Simulation summary

Compound & Symmetry & System & Method & Remark & Result \\
\hline
magnesium & P6$_{3}$/mmc & 1/3[1$\bar{1}$00](0001) slip & DFT-r2SCAN & not checked against measurements & unstable stacking-fault energy, relaxed only along the normal 113 mJ/m²; fractional slip displacement at the energy maximum, relaxed only along the plane normal 0.55; ideal shear strength (atoms relaxed only normal to the slip plane) 1.75 GPa; GSFE at full slip (normal relaxation only) 52.0 mJ/m² \\
zinc telluride & F$\bar{4}$3m & 1/6[11$\bar{2}$](111) slip, slip between the narrowly spaced planes (glide set), 3% out-of-plane tension, p–V-type work against that constant normal stress counted & DFT-r2SCAN & not checked against measurements & unstable stacking-fault energy, relaxed only along the normal 539 mJ/m²; fractional slip displacement at the energy maximum, relaxed only along the plane normal 0.5; ideal shear strength (atoms relaxed only normal to the slip plane) 7.39 GPa; GSFE at full slip (normal relaxation only) 18.2 mJ/m² \\
MoP & P-6m2 & slip by 1/3[2-1-10] on (01-11) & LDA on r²SCAN geometries & not checked against measurements & unstable stacking energy, atoms relaxed laterally as well as along the fault normal 2085 mJ/m² \\
lead & Fm$\bar{3}$m & 1/6[11$\bar{2}$](111) slip & LDA on r²SCAN geometries & not checked against measurements & unstable stacking-fault energy, relaxed only along the normal 47.9 mJ/m²; GSFE at full slip (normal relaxation only) 36.4 mJ/m² \\
germanium dioxide & P4$_{2}$/mnm & slip on (110) with slip vector [001], glide plane in the 0.70 Å interlayer gap & LDA on r²SCAN geometries & not checked against measurements & unstable stacking energy, atoms relaxed laterally as well as along the fault normal 2172 mJ/m² \\
GaP & F-43m & slip by 1/2[1-10] on (111), in the shuffle set, under 3% compressive strain along the plane's normal, counting the work against that constant stress & DFT-r2SCAN & not checked against measurements & unstable stacking-fault energy, relaxed only along the normal 1606 mJ/m²; fractional slip displacement at the energy maximum, relaxed only along the plane normal 0.5; ideal shear strength (atoms relaxed only normal to the slip plane) 14.12 GPa \\
platinum monogermanide & Pnma & slip on (001) with slip vector [010], spacing of the two atomic layers either side of the cut: 1.07 Å, lattice constants in the order b < a < c & PBEsol on r²SCAN geometries & not checked against measurements & unstable stacking-fault energy, relaxed only along the normal 1369 mJ/m² \\
nickel monoaluminide & Pm$\bar{3}$m & 1/2[1$\bar{1}$1](110) slip, ε$_{∥}$ = +2% (biaxial, in-plane, tension positive) & DFT-r2SCAN & not checked against measurements; the energy rises all the way to the end & unstable stacking energy, atoms relaxed laterally as well as along the fault normal 815 mJ/m²; fractional slip displacement at the energy maximum, with lateral as well as normal relaxation 1 \\
scandium & P6$_{3}$/mmc & 1/3[2$\bar{1}$$\bar{1}$0](0001) slip & PBEsol on r²SCAN geometries & not checked against measurements & unstable stacking energy, atoms relaxed laterally as well as along the fault normal 240 mJ/m² \\
zinc selenide & F$\bar{4}$3m & 1/2[1$\bar{1}$0](110) slip & PBEsol on r²SCAN geometries & not checked against measurements & unstable stacking-fault energy, relaxed only along the normal 954 mJ/m² \\
aluminum phosphide & F$\bar{4}$3m & 1/6[11$\bar{2}$](111) slip, twinning-type slip in the glide set, adjacent to an intrinsic stacking fault & DFT-r2SCAN & not checked against measurements & unstable SFE with respect to the perfect crystal, out-of-plane relaxation only 1483 mJ/m²; fractional slip displacement at the energy maximum, relaxed only along the plane normal 0.5; ideal shear strength (atoms relaxed only normal to the slip plane) 21.32 GPa; total fault energy after complete slip with respect to the perfect lattice (normal relaxation only) 18.7 mJ/m² \\
zinc sulfide & F$\bar{4}$3m & 1/2[1$\bar{1}$0](111) slip, shuffle set, normal strain of −3% (negative = compressive), energies as enthalpies at that constant normal stress & LDA on r²SCAN geometries & not checked against measurements & unstable stacking energy, atoms relaxed laterally as well as along the fault normal 800 mJ/m² \\
palladium monosilicide & Pnma & slip on (001) with slip vector [010], spacing of the two atomic layers either side of the cut: 0.88 Å, lattice constants in the order b < a < c & DFT-r2SCAN & not checked against measurements & unstable stacking energy, atoms relaxed laterally as well as along the fault normal 1280 mJ/m²; fractional slip displacement at the energy maximum, with lateral as well as normal relaxation 0.56 \\
nickel disilicide & Fm$\bar{3}$m & 1/2[1$\bar{1}$0](111) slip, glide plane in the 1.55 Å interlayer gap & PBEsol on r²SCAN geometries & not checked against measurements & unstable stacking-fault energy, relaxed only along the normal 1105 mJ/m² \\
zirconium nitride & Fm$\bar{3}$m & 1/2[1$\bar{1}$0](111) slip & PBEsol on r²SCAN geometries & not checked against measurements & unstable stacking-fault energy, relaxed only along the normal 2331 mJ/m² \\
titanium nitride & Fm$\bar{3}$m & 1/2[1$\bar{1}$0](110) slip, 3% out-of-plane compression, with work against the resulting constant stress counted in the energy & DFT-r2SCAN & not checked against measurements & unstable stacking-fault energy, relaxed only along the normal 2122 mJ/m²; fractional slip displacement at the energy maximum, relaxed only along the plane normal 0.5; ideal shear strength (atoms relaxed only normal to the slip plane) 31.60 GPa \\
gallium arsenide & F$\bar{4}$3m & 1/2[1$\bar{1}$0](111) slip, on the shuffle plane, hole density n$_{h}$ = 10×10²⁰ /cm³ (free carriers) & LDA on r²SCAN geometries & not checked against measurements & unstable stacking energy, atoms relaxed laterally as well as along the fault normal 1070 mJ/m² \\
GaN & F-43m & slip by 1/2[1-10] on (111), in the glide set & PBEsol on r²SCAN geometries & not checked against measurements & unstable stacking-fault energy, relaxed only along the normal 6460 mJ/m² \\
C & Fd-3m & slip by 1/2[1-10] on (111), in the shuffle set & HSE06 on r²SCAN geometries & not checked against measurements & unstable stacking-fault energy, relaxed only along the normal 10067 mJ/m² \\
Pt & Fm-3m & slip by 1/6[11-2] on (111), under 3% tensile strain along the plane's normal, counting the work against that constant stress & LDA on r²SCAN geometries & not checked against measurements; the energy rises all the way to the end & unstable stacking-fault energy, relaxed only along the normal 266 mJ/m² \\
boron phosphide & F$\bar{4}$3m & 1/2[110](001) slip, glide plane in the 1.13 Å interlayer gap & HSE06 on r²SCAN geometries & not checked against measurements & unstable stacking-fault energy, relaxed only along the normal 6607 mJ/m² \\
IrAl & Pm$\bar{3}$m & slip on (110) with slip vector [001], ε$_{∥}$ = +2% (biaxial, in-plane, tension positive) & LDA on r²SCAN geometries & not checked against measurements & unstable stacking-fault energy, relaxed only along the normal 1929 mJ/m² \\
aluminum nitride & P6$_{3}$mc & 1/3[1$\bar{1}$00](0001) slip, slip between the narrowly spaced planes (glide set), 3% out-of-plane tension, p–V-type work against that constant normal stress counted & DFT-r2SCAN & not checked against measurements & unstable stacking-fault energy, relaxed only along the normal 2256 mJ/m²; fractional slip displacement at the energy maximum, relaxed only along the plane normal 0.5; ideal shear strength (atoms relaxed only normal to the slip plane) 39.35 GPa; GSFE at full slip (normal relaxation only) 145 mJ/m² \\
boron nitride & F$\bar{4}$3m & 1/2[1$\bar{1}$0](111) slip, glide set & PBEsol on r²SCAN geometries & not checked against measurements & unstable stacking-fault energy, relaxed only along the normal 11770 mJ/m² \\